Simulation summary

bismuth antimonate (space group I4₁/a, #88), pressure: 5 GPa | DFT (PBE) | lattice constant a 5.338 Å | lattice constant c 11.37 Å | density 8.089 g/cm³ | mean distance to the nearest neighbour 2.004 Å | shortest distance from Bi to its first shell of neighbours 2.404 Å | longest distance from Bi to its first shell of neighbours 2.475 Å